Simulation summary

When the reaction MoF* + H* → Mo* + HF* on Mo(321) is calculated with rev-vdW-DF2 (remark: this method puts whole depositions too far uphill), the surface reaction energy ΔE, each adsorbate in its own cell is 1.92 eV. We ran r²SCAN+rVV10//rev-vdW-DF2 on the reaction Ru(dmpd)* + O* → Ru(CH3C(CH)CHC(CH2)CH3)* + OH* on Ru(10-15) (dmpd: 2,4-dimethylpentadienyl) (remark: this method puts whole depositions too far uphill) and found that its surface reaction energy ΔE, each adsorbate in its own cell is -0.17 eV.